formula, system, theory, remark, segregation energy from a substitutional site in bulk W (negative if bound) (most stable site) [eV]
F impurity at the Σ9 (114)[1-10] symmetric tilt grain boundary in body-centered cubic W, one solute atom per 0.85 nm², DFT (r2SCAN), this method missed its lab check, -3.48
Si at the coincidence interface of W(001) with TiN(001), "one solute atom per 0.80 nm², matched at 8:9 surface cells, rotated by 45°, TiN strained by -0.2% and -0.2%", DFT (r2SCAN), "not checked against measurements; an idealized interface, with no sites tried inside the TiN", -1.90